{"formula": "Ti3Ir3Al2", "sg": "R3m", "xc": "r2SCAN", "magnetic moment per atom [μB/atom]": 0.00}